[r2SCAN, with independent particles] Ta4N5 (I4/m): extinction coefficient k of the film at 365 nm = 1.59, film refractive index at 365 nm = 1.65
[r2SCAN with the gap of HSE06, with independent particles] ScHf4Ir3Pt2Sn2Bi2Te (Cm): extinction coefficient k of the film at 365 nm = 2.55, film refractive index at 365 nm = 4.08
[r2SCAN+U with the gap of HSE06, with independent particles] CuAu₂O₄ (No. 14): extinction coefficient k of the film at 365 nm = 0.43, film refractive index at 365 nm = 3.19
[r2SCAN+rVV10 with the gap of HSE06, with independent particles] AgScTe₂ (No. 156): extinction coefficient k of the film at 365 nm = 1.34, film refractive index at 365 nm = 3.37
[r2SCAN with the gap of HSE06, with independent particles] ZrTiO4 (Pca21): extinction coefficient k of the film at 365 nm = 0.00, film refractive index at 365 nm = 2.43
[r2SCAN, with independent particles] Li₂PdSn (No. 216): extinction coefficient k of the film at 365 nm = 0.83, film refractive index at 365 nm = 1.73
[r2SCAN, with independent particles] NaLa₃Al₆Th₄Si₆O₁₀ (No. 160): extinction coefficient k of the film at 365 nm = 2.09, film refractive index at 365 nm = 3.18
[r2SCAN with the gap of HSE06, with independent particles] AgGe2P3 (Cmc21): extinction coefficient k of the film at 365 nm = 2.64, film refractive index at 365 nm = 3.34
[r2SCAN+U, with independent particles] Rh₂MoO₆ (No. 136): extinction coefficient k of the film at 365 nm = 1.42, film refractive index at 365 nm = 2.45
[r2SCAN, with independent particles] Sc3Os3BeGe2 (P-62m): extinction coefficient k of the film at 365 nm = 2.65, film refractive index at 365 nm = 3.69
[r2SCAN with the gap of HSE06, with independent particles] Ag6PbSnGe6Si2P12 (Cm): extinction coefficient k of the film at 365 nm = 2.45, film refractive index at 365 nm = 4.02
[r2SCAN with the gap of HSE06, with independent particles] ScZrCoNiAs₂ (No. 160): extinction coefficient k of the film at 365 nm = 2.38, film refractive index at 365 nm = 4.09
[r2SCAN+rVV10 with the gap of HSE06, with independent particles] Cd4Te3Se (Pmm2): extinction coefficient k of the film at 365 nm = 0.84, film refractive index at 365 nm = 3.26
[r2SCAN, with independent particles] TiB₁₂ (No. 225): extinction coefficient k of the film at 365 nm = 2.13, film refractive index at 365 nm = 3.15
[r2SCAN, with independent particles] Re₃C (No. 167): extinction coefficient k of the film at 365 nm = 3.12, film refractive index at 365 nm = 3.30
[r2SCAN with the gap of HSE06, with independent particles] Li₂Bi₂Nb₂O₉ (No. 165): extinction coefficient k of the film at 365 nm = 0.00, film refractive index at 365 nm = 2.31
[r2SCAN, with independent particles] W₅Mo₄Re₃C₁₂ (No. 123): extinction coefficient k of the film at 365 nm = 2.68, film refractive index at 365 nm = 3.40
[r2SCAN, with independent particles] Ca₄GeSi (No. 65): extinction coefficient k of the film at 365 nm = 1.72, film refractive index at 365 nm = 1.48
[r2SCAN+rVV10 with the gap of HSE06, with independent particles] NaLi₇Mg₄Cd₄Bi₈ (No. 119): extinction coefficient k of the film at 365 nm = 2.34, film refractive index at 365 nm = 4.11
[r2SCAN, with independent particles] paramontroseite vanadium dioxide (No. 62): extinction coefficient k of the film at 365 nm = 0.66, film refractive index at 365 nm = 2.82
[r2SCAN+U with the gap of HSE06, with independent particles] CaCu₂O₄ (No. 88): extinction coefficient k of the film at 365 nm = 1.20, film refractive index at 365 nm = 3.30
[r2SCAN, with independent particles] TaMo2Si6 (I4/mmm): extinction coefficient k of the film at 365 nm = 2.33, film refractive index at 365 nm = 4.23
[r2SCAN with the gap of HSE06, with independent particles] BiIrSe (No. 198): extinction coefficient k of the film at 365 nm = 2.69, film refractive index at 365 nm = 3.62
[r2SCAN, with independent particles] Zr₂RhIr₃Zn₂ (No. 224): extinction coefficient k of the film at 365 nm = 2.41, film refractive index at 365 nm = 3.49
[r2SCAN, with independent particles] LaY₃Sb₄ (No. 221): extinction coefficient k of the film at 365 nm = 1.97, film refractive index at 365 nm = 2.90
[r2SCAN with the gap of HSE06, with independent particles] LiBaAs (P4/nmm): extinction coefficient k of the film at 365 nm = 1.40, film refractive index at 365 nm = 3.01
[r2SCAN, with independent particles] Mo3AlGe3Si2 (C2): extinction coefficient k of the film at 365 nm = 2.37, film refractive index at 365 nm = 3.98
[r2SCAN with the gap of HSE06, with independent particles] TaSbO4 (Pna21): extinction coefficient k of the film at 365 nm = 0.00, film refractive index at 365 nm = 2.48
[r2SCAN, with independent particles] Dy₃Er₃Pb₂B₂ (No. 38): extinction coefficient k of the film at 365 nm = 2.17, film refractive index at 365 nm = 2.32
[r2SCAN with the gap of HSE06, with independent particles] Ta4Pd5Sn5 (I-4): extinction coefficient k of the film at 365 nm = 2.65, film refractive index at 365 nm = 2.85
[r2SCAN with the gap of HSE06, with independent particles] ReAlSi (I4mm): extinction coefficient k of the film at 365 nm = 0.98, film refractive index at 365 nm = 5.01
[r2SCAN, with independent particles] Ru₃OsGa₄Al₄ (No. 99): extinction coefficient k of the film at 365 nm = 2.42, film refractive index at 365 nm = 3.99